When ScAlO3 (R3c) is calculated with GGA-PBEsol, the c33 is 250.8 GPa, the c44 is 104.1 GPa, the maximum phonon frequency at Γ (simulation cell) is 699.9 cm⁻¹, the Poisson's ratio (Voigt–Reuss–Hill average) is 0.269, the polycrystalline longitudinal sound velocity is 8.950 km s⁻¹ and the polycrystalline transverse sound velocity is 5.029 km s⁻¹. As measured, ScAlO3 (perovskite, Pnma) has a longitudinal speed of sound of 10.08 km/s (isotropic aggregate value) and a transverse speed of sound of 5.72 km/s (isotropic aggregate). When Sc2InN3 (C2/m) is calculated with GGA-PBE, the total (electronic + ionic) dielectric constant is 51.9. We ran RPBE+D3 on the (11-20) surface plane of Li3N-type Na3N (thickness t = 4.4 Å) (remark: doubtful: it includes the strain energy of another functional's geometry) and found that its surface energy γ is 0.32 J/m^2. We ran GGA-PBEsol on the (010) surface plane of monoclinic CuAl3 (C2/m, #12) (thickness t = 5.6 Å) and found that its average nearest-neighbor distance ⟨dNN⟩ is 2.578 Å, its separation of the film's two opposite outermost atomic planes is 4.259 Å and its min. internuclear distance is 2.515 Å. When the (010) surface plane of monoclinic ordered PtGe0.5Si0.5 (P21/m, #11) (thickness t = 7.3 Å) is calculated with GGA-PBE, the workfunction is 4.71 eV. When a sheet of Mo3WSe6Te2 is calculated with GGA-PBEsol (remark: doubtful), the ionization potential is 4.95 eV. We ran PW91 on monoclinic ordered Zr0.25Ti0.75N (C2/m, #12) and found that its density of states within about 0.4 eV of the Fermi energy is 0.404 states/eV per atom. When the (11-20) surface plane of rhombohedral NiSnSb2 (R3m, #160) (thickness t = 8.4 Å) is calculated with GGA-PBE, the density of states within about 0.2 eV of the Fermi energy is 0.565 states/eV per atom. We ran r²SCAN on the (001) surface plane of tetragonal Cd (I4/mmm, #139) (thickness t = 13.1 Å) and found that its workfunction is 3.83 eV. Experiment gives Cd (A3, P63/mmc) a work function of 4.1 eV. When orthorhombic GaAl2Bi3 (Imm2, #44) is calculated with GGA-PBEsol, the formation energy from the elements is 0.08 eV atom⁻¹. When Tl2Ga2SeTe3 (Fmm2) is calculated with HSE06@PBE, the computed largest energy gap near the Fermi level is 0.621 eV and the computed energy gap between occupied and unoccupied states is 0.621 eV. When the (110) surface plane of zinc-blende AlAs (F-43m, #216) (thickness t = 10.1 Å) is calculated with r²SCAN+rVV10, the ionization potential is 5.64 eV. In the lab, AlAs (F-43m) shows an ionisation energy of 6 eV. We ran GGA-PBEsol on Pb2ZrTiO6 (R3m) and found that its formation energy from the elements is -2.49 eV atom⁻¹. When Y substituting for Ba in Ba2ZnTeO6 (I4/mmm) (1 in 6) is calculated with GGA-PBE (remark: doubtful: it includes the strain energy of another functional's geometry), the substitution energy is -1.64 eV. We ran HSE06@PBE on the (100) surface plane of orthorhombic ordered SnS0.5Se0.5 (Pmn21, #31) (thickness t = 4.1 Å) and found that its computed VBM–CBM gap is 1.40 eV. When the (10-11) surface plane of trigonal Te (thickness t = 19.2 Å) is calculated with GGA-PBEsol, the workfunction is 4.73 eV. In the lab, Te (P3121) shows a work function of 4.73 eV (approximate, photoelectric threshold).